compound; case; theory; remark; result
InGaZnO4 with an amorphous structure; "In atom (bonded to 5 O; to 6 O without the defect; 2.34 Å from the defect) at an O vacancy (charge +2; the missing O was bonded to 2 In and 2 Zn; nearest metals Zn at 2.1 Å, In at 2.3 Å, In at 2.4 Å, Zn at 2.6 Å and Ga at 3.2 Å)"; r2SCAN meta-GGA; "such values missed their lab check, which had only other elements; a learned potential made the glass"; "quadrupole coupling C_Q of ¹¹⁵In -116 MHz; field-gradient asymmetry η 0.89"
Cl at the asymmetric 52.2° grain boundary (3 -4 0)/(2 -11 10) (Σ75) in fcc Rh; lowest arrangement found, 3.69 solute atoms per nm²; PBEsol + Landauer transport; "the same calculation in r2SCAN missed its lab check on pure metals' clean boundaries; the solute changed the boundary's structure"; "specific resistance added to the clean boundary's 0.087 fΩ m²; specific resistance 0.510 fΩ m²; mean electron reflection probability (incident from the (3 -4 0) grain) 54.4 %; mean electron reflection probability (incident from the (2 -11 10) grain) 53.9 %; Landauer conductance per area 1.061 ×10¹⁵ S/m²"
gaseous WBr4; name: tungsten tetrabromide; ωB97M-V without VV10//ωB97X-D3(BJ); -; dipole moment 0.01 D
Pca2₁ HfO2 with 6.25% Mn on cation sites, compensated by vacancies on 3.12% of O sites; stress-free, one quasi-random Hf30Mn2O62 cell, single domain, axis 1 the long one and 3 along the polarization as counted from fluorite; HSE06 hybrid DFT; not checked against measurements; "piezoelectric constant e33 -1.05 C/m²; piezoelectric constant e31 -1.61 C/m²; piezoelectric constant e32 -1.35 C/m²; piezoelectric constant e15 -0.27 C/m²; piezoelectric constant e24 0.43 C/m²"
a-InGaZnO (In:Ga:Zn = 2:1:2); "In atom (neighbours O at 2.09, 2.10, 2.12, 2.16 and 2.20 Å; nearest metal Zn at 3.01 Å; 4.8 Å from the defect) at an O vacancy (charge +1; the missing O was bonded to 2 Ga and 1 Zn; nearest metals Ga at 1.6 Å, Ga at 1.9 Å, Zn at 2.1 Å, Zn at 3.0 Å and In at 3.2 Å)"; HSE06 on r2SCAN geometries; "not checked against measurements; a learned potential made the glass; this method's Ga and In couplings were 30 to 70% too small in two measured radicals; the isotropic part lacks core polarization; this form is never the stable one in HSE06"; "isotropic ¹¹⁵In hyperfine coupling 57.4 MHz; principal ¹¹⁵In hyperfine value (smallest in size) 54.2 MHz; principal ¹¹⁵In hyperfine value (middle in size) 54.6 MHz; principal ¹¹⁵In hyperfine value (largest in size) 63.4 MHz"
amorphous SiO2 with 4.1 OH per nm²; "reaction O-[C3H9Si]* + Hf(OtBu)4 → O-Hf(OtBu)3* + [C3H9Si]OtBu (Hf(OtBu)4 = tetrakis(tert-butoxo)hafnium) at a full inhibitor layer of (dimethylamino)trimethylsilane (bound by SiMe3(NMe2) + H* → SiC3H9* + C2H7N; 2.8 per nm²), less one molecule per cell,, 1.45 nm² cell"; HSE06-D3(BJ)//r2SCAN+rVV10; "not checked against measurements; one patch of a glass that a learned potential made; the slab has a lower form"; "transition-state energy (relative to the separated reactants) 2.27 eV; activation barrier (from the adsorbed state) 3.27 eV; reaction energy (from the separated reactants to the adsorbed products) 1.72 eV; reaction energy (from the separated reactants to the separated products) 0.01 eV"
gas-phase reaction MoOF4 + Si(O)(OSiH3)2 → MoO(OSiF(OSiH3)2)F3; "second reactant: a molecular model of a silanone, which is an Si=O; surface modeled: silica"; ωB97M-V//ωB97X-D3(BJ); "not checked against measurements; the new group bends back onto the metal, which a surface may not allow"; "reaction enthalpy at 298 K -342.1 kJ/mol; Gibbs energy of reaction at 100 °C and 1 bar -270.7 kJ/mol; Gibbs energy of reaction at 200 °C and 1 bar -251.7 kJ/mol; Gibbs energy of reaction at 300 °C and 1 bar -233.0 kJ/mol; Gibbs energy of reaction at 400 °C and 1 bar -214.4 kJ/mol"
lone W adatom on W(110) capped with one pseudomorphic Pt monolayer; -; r2SCAN+rVV10; the added element's arrangement is assumed; energy change on exchange with a surface atom -1.774 eV
aqueous [Cu(SO4)(H2O)5]; "octahedral, doublet, ligand bound by 1 sulfuryl O; ligand, in any protonation state: sulfate"; B3LYP-D4/C-PCM with no outer waters; -; "O-H bond length of the most positive H 0.972 Å; zero-point energy 367.9 kJ/mol; coordination number of Cu 6"
bilayer of MoSSe (S-Mo-Se from the bottom) on MoSSe (Se-Mo-S from the bottom) midway between AbA BcB and AbA CaC stacking; sites lettered from the bottom, anions in capitals, doped by two symmetric gates, carriers at 300 K, atoms held fixed; rev-vdW-DF2; not checked against measurements; "electronic free energy relative to AbA BcB stacking with 3×10¹³ holes per cm² 19.11 meV per unit cell; electronic free energy relative to AbA BcB stacking with 1×10¹³ holes per cm² 18.29 meV per unit cell; electronic free energy relative to AbA BcB stacking with 0.3×10¹³ holes per cm² 17.92 meV per unit cell; electronic free energy relative to AbA BcB stacking with no carriers 17.75 meV per unit cell; electronic free energy relative to AbA BcB stacking with 0.3×10¹³ electrons per cm² 17.77 meV per unit cell; electronic free energy relative to AbA BcB stacking with 1×10¹³ electrons per cm² 17.80 meV per unit cell"
OH-terminated amorphous HfO2 (6.7 OH nm⁻²); "reaction O-[C6H11]* + MoCl5 → O-MoCl4* + [C6H11]Cl at a full inhibitor layer of 3-hexyne (bound by hexyne + H* → C6H11*; 2.5 per nm²), 1.19 nm² cell"; HSE06-D3(BJ)//r2SCAN+rVV10; "not checked against measurements; an unconfirmed saddle; one patch of a glass that a learned potential made; the adsorbed precursor is ionized, so this holds only at about one per cell"; activation barrier (from the adsorbed state) 2.06 eV
Ge–Ge bond-breaking reaction of N(CH3)4⁺/OH⁻ with Ge(GeH3)(OH)2-GeH3, a cluster model for germanium, in water; 3 further explicit waters, etchant at 1 mol/L, its parts already together, associative path; ωB97M-V/SMD//B3LYP-D4; "this method missed its lab check; the change with temperature is unreliable; ωB97M-V's barriers for Ge and SiGe are far above those from measured etch rates"; "Gibbs energy barrier at 80 °C (largest rise from the reactants or any minimum reached first) 74.5 kJ/mol; log10 of the Eyring rate per bond in s⁻¹ (80 °C, 1 mol/L of preassociated etchant) 1.9"